Simulation summary

Within ωB97M-V/SMD//B3LYP-D4, the aqueous cleavage of the Si-C bond of Si(OH)3-CF3 (a cluster model of a low-k film, as made or after a plasma) by acid hydrolysis with H3O⁺ (1 M etchant, 3 more waters treated explicitly, associative channel) (remark: this method missed its lab check; probably too high, as the hydronium must stay beside the bond) is found to have a gas-phase electronic part of the Gibbs energy barrier at 25 °C of 215.7 kJ/mol, a continuum solvation part of the Gibbs energy barrier at 25 °C of -146.1 kJ/mol, a zero-point part of the Gibbs energy barrier at 25 °C of 15.0 kJ/mol, a thermal enthalpy part of the Gibbs energy barrier at 25 °C of -7.8 kJ/mol and an entropic (-TΔS) part of the Gibbs energy barrier at 25 °C of 69.6 kJ/mol.